{"formula": "CsAgNiCl6", "sg": "P312", "xc": "r2SCAN+U+rVV10 shifted to the HSE06 gap", "n_⊥c (λ = 589 nm)": 2.56, "refractive index n in the crystallographic c direction at λ = 589 nm": 1.43}